At the DFT (r2SCAN) level, KBO2 [R-3c] shows an energy of formation of -2.47 eV/atom. Measurements on KBO2 (R-3c) find a formation enthalpy of -994.96 kJ/mol (298 K). According to DFT (r2SCAN), hexagonal As2Gd2Rh [P63/mmc, no. 194] has an energy of formation of -1.36 eV/atom. At the DFT (PBE) level, tetragonal Be2O4Si [I-42d, no. 122] shows an energy of formation of -2.68 eV/atom. Measurements on Be2O4Si (trigonal, R-3) find a formation enthalpy of -2146 kJ/mol (298 K). According to HSEsol, tetragonal PtS2Zn [P42/mmc, no. 131] has an energy of formation of -0.72 eV/atom. According to DFT (r2SCAN), rhombohedral AgO6Pt3 [R-3m, no. 166] has an energy of formation of -0.44 eV/atom. According to DFT (r2SCAN), GdTiNbN4 [I212121] has an energy of formation of -1.44 eV/atom. At the r2SCAN+U+rVV10 level, orthorhombic AlCrF5 [Immm, no. 71] shows an energy of formation of -3.34 eV/atom. According to r2SCAN+rVV10, Na4AuGa [I4/mcm] has an energy of formation of -0.08 eV/atom. According to DFT (PBE), orthorhombic GeIrU [Pnma, no. 62] has an energy of formation of -0.58 eV/atom. At the DFT (PBE) level, defect chalcopyrite Ga2S4Zn shows an energy of formation of -0.74 eV/atom. According to r2SCAN+rVV10, LuAgTe2 [P3m1] has an energy of formation of -0.96 eV/atom. According to DFT (r2SCAN), monoclinic AgBiNa2O4 [P2/c, no. 13] has an energy of formation of -1.20 eV/atom. At the DFT (PBE) level, orthorhombic K2O4S [Cmcm, no. 63] shows an energy of formation of -1.86 eV/atom. As measured, K2O4S (arcanite, Pnma) has a formation enthalpy of -1437.8 kJ/mol (298 K). At the r2SCAN+rVV10 level, rhombohedral CsO3Pt2 [R-3m, no. 166] shows an energy of formation of -0.87 eV/atom. At the DFT (r2SCAN) level, BeFeCrO4 [Pnma] shows an energy of formation of -2.28 eV/atom. At the DFT (PBE) level, Ba2CaAs2 [Cmc21] shows an energy of formation of -1.16 eV/atom. At the HSEsol level, triclinic Br2Cl4Mo [P-1, no. 2] shows an energy of formation of -0.65 eV/atom. At the DFT (r2SCAN) level, B3O4F [Pca21] shows an energy of formation of -2.62 eV/atom. According to DFT (PBE), hexagonal O6Sc3Y [P63/m, no. 176] has an energy of formation of -3.51 eV/atom. At the r2SCAN+D4 level, rhombohedral CCl9Sb [R3, no. 146] shows an energy of formation of -0.58 eV/atom. According to DFT (r2SCAN), tetragonal BC2P [I-42d, no. 122] has an energy of formation of -0.11 eV/atom. At the r2SCAN+rVV10 level, monoclinic SiTa3Te6 [Pc, no. 7] shows an energy of formation of -0.44 eV/atom. At the r2SCAN+rVV10 level, tetragonal ordered Cs0.2K0.8Br [I4/m, no. 87] shows an energy of formation of -1.97 eV/atom. At the DFT (r2SCAN) level, tetragonal CoNiO5SrY [P4mm, no. 99] shows an energy of formation of -2.34 eV/atom.